DFT results

When 2H-WSe2 (P63/mmc) with Hf on 4.17% of the W sites (6.7×10²⁰ cm⁻³) (bulk layered crystal, periodic array of neutral dopants, at the undoped r2SCAN+rVV10 lattice, no spin-orbit coupling) is calculated with LAK on r2SCAN+rVV10 geometries (remark: not checked against measurements), the valence band maximum minus Fermi energy for the pristine crystal with an equal number of holes in the rigid-band picture is 0.399 eV and the g(EF) of the undoped host in the rigid-band model at equal hole concentration is 8.6e+21 per eV per cm³.
We ran DFT-r2SCAN on monoclinic P21/c HfO₂ with 6.25% cation-site Sc doping and 1.56% of O sites vacant for charge compensation (epitaxially strained to the (001) plane of the polar phase at -1% biaxial strain, in its own lowest-energy orientation, single Hf₃₀Sc₂O₆₃ SQS) (remark: not checked against measurements) and found that its total energy difference with respect to the Pca2_1 ferroelectric film is -50.4 meV per formula unit.
We ran r2SCAN on r2SCAN+rVV10 geometries on the reaction Ga-O + H2O → Ga-OH + H-O of one molecule with one Ga-O bond in amorphous phase of InGaZnO₄ (scission of one typical 1.84 Å bond, first shell of attacked Ga: 4 O, of departing O: 2 Ga + 1 Zn, O-centered angles involving this bond 118° and 122°) (remark: the same calculation in r2SCAN+rVV10 missed its lab check on reaction energies; a learned potential made the glass; other bonds change too; the search is unsure in glasses with a metal; the attacked bond doesn't fully break; includes a lasting rearrangement of the glass) and found that its E(product) − E(empty glass) − E(free molecule) is 0.89 eV.
We ran DD-PBE0 on HSE06 geometries on substitutional Os on the Ga site (OsGa) in α-GaN (charge +2, spin 1/2, about Cs symmetry, nucleus: Os with 4 N at 1.88 to 1.96 Å, part of the defect and with the most spin) (remark: transition-metal guests' couplings missed their lab check; much of the isotropic part may be the PAW potential's error; the PAW potential made test molecules' isotropic parts too large; the orbital term is left out, and may be large; the isotropic part lacks core polarization) and found that its ¹⁸⁹Os isotropic hyperfine coupling constant is -227 MHz.
When the reaction ZrI3* + F* + HI(g) → ZrI4* + HF(g) at a top Zr atom (originally bonded to 6 F; already out on the surface, 6.4 Å from its lattice site) on F-covered monoclinic ZrO₂(1̄11), 18.0 F atoms/nm² (with surface reconstruction, 1.33 nm² surface cell) is calculated with r2SCAN+rVV10 (remark: not checked against measurements; a state may be metastable; includes a rearrangement of the surface; the surface has many rebuilt forms, and lower ones may exist; the surface is metastable, as it has a lower form), the reaction energy for uptake of the ligand is 0.54 eV.
When an indium–oxygen divacancy (VIn–VO) in cubic In₂O₃ (on In bonded to 6 O at 2.19 Å on average, magnetization 1 μB per cell at charge 0 and 0 μB per cell at charge -1) is calculated with HISS (remark: one charge is never the lowest (negative U); this method missed its lab check), the (0/-) acceptor level above the valence band is 1.94 eV and the (0/-) acceptor level below the conduction band is 1.61 eV.
When Mg,Ta-codoped polar orthorhombic ZrO₂ (Pca2₁) with 6.25% Mg and 12.5% Ta on the cation sites (σ = 0, Zr₂₆Ta₄Mg₂O₆₄ SQS (one configuration), homogeneous P reversal through Pbcm, O anions traversing the metal planes) is calculated with DFT-r2SCAN (remark: the same calculation in r2SCAN+rVV10 missed its lab check; real films switch at far lower fields), the homogeneous-switching coercive field from the path's steepest slope, forward is 15.0 MV/cm and the ideal coercive field from the steepest point of the switching energy profile, backward is 16.7 MV/cm.
We ran harmonic transition-state theory on rev-vdW-DF2 on the reaction Hdmap* → dmap* + H* on Al-terminated Ni2Al3(10-11) (Hdmap: 1-dimethylamino-2-propanol, dmap: 1-dimethylamino-2-propoxide) (remark: this method missed its lab check on barriers) and found that its log10 of the forward rate constant in s⁻¹ at 200 °C is 12.2, its log10 of the forward rate constant in s⁻¹ at 300 °C is 12.3, its log10 of the forward rate constant in s⁻¹ at 400 °C is 12.4, its lg(k_rev/s⁻¹) at 300 °C, site-normalised, unit coverages is -3.5 and its log10 of the fraction of gas-phase collisions with the surface that lead to reaction at 300 °C is 0.0.
When substitutional Sb on the Ga site (SbGa) in CuAu-I ordered GaInAs₂ (P4̄m2) (spin magnetic moments of 0 and 1 μB in charge states +2 and +1, respectively) is calculated with DD-r2SCAN + one-dimensional multiphonon theory with HSE06 coupling (remark: such values missed their lab check badly, and real capture can be far faster), the electron-capture cross section of the +2 charge state at room temperature, direct multiphonon process is 5.4e-13 cm².
We ran DFT-r2SCAN on O-deficient site (V_O) with 2 F added, close to the monoclinic HfO₂(001)/a-SiO₂ interface (within monoclinic HfO₂, 0.7 Å away from interface no. 1) (remark: one site in one model; not checked against measurements) and found that its binding energy (positive if bound) relative to 2 separate atoms of interstitial F 3.4 Å into the monoclinic HfO2 (Fermi level at mid-gap of monoclinic HfO2) is 4.66 eV and its binding energy (positive if bound) relative to 2 separate atoms of interstitial F 3.4 Å into the monoclinic HfO2 (Fermi level at the CBM of monoclinic HfO2) is 2.42 eV.
When Ge interstitial at the interstitial-type Frank partial dislocation in Si (Fd3̄m) (Burgers vector 1/3⟨111⟩, line along ⟨110⟩, fault plane (111), core structure: 5/7 ring, with every atom fourfold, one defect per 15.4 Å of line) is calculated with DFT-r2SCAN, the nearest-neighbor distance of Ge at the dislocation core, charge state 0 is 2.43 angstrom, the Löwdin charge on Ge at the dislocation core in charge state 0 is -0.07 e, the lowest-energy site to core center distance (q = 0) is 3.6 angstrom and the ΔV/V (Voronoi) of its most favorable site in the clean core (q = 0) is 4.1 %.
We ran ωB97M-V//ωB97X-D3(BJ) on gas-phase ligand exchange between SiHI₂CH₂CH₃ and Zn(C₂H₅)₂ to form SiI₂(CH₂CH₃)₂ and ZnH(C₂H₅) (remark: not checked against measurements) and found that its enthalpy change from reactants to products at 298 K is -46.4 kJ/mol, its reaction Gibbs energy ΔrG at 100 °C and 1 bar is -37.6 kJ/mol, its reaction Gibbs energy ΔrG at 200 °C and 1 bar is -35.7 kJ/mol, its reaction Gibbs energy ΔrG at 300 °C and 1 bar is -33.9 kJ/mol and its reaction Gibbs energy ΔrG at 400 °C and 1 bar is -32.2 kJ/mol.